Computed values

1. benzotriazole adsorbed on bare W(110), coverage 0.88 per nm², intact: r2SCAN+rVV10 shortest bond length between an C atom of the adsorbate and an W atom of the surface 2.20 Å, shortest bond length between an N atom of the adsorbate and an W atom of the surface 2.17 Å, shortest bond length between an H atom of the adsorbate and an W atom of the surface 2.22 Å, largest Δd(N-N) on adsorption 0.173 Å, largest Δd(C-C) on adsorption 0.093 Å, largest change in C–N bond distance upon adsorption 0.084 Å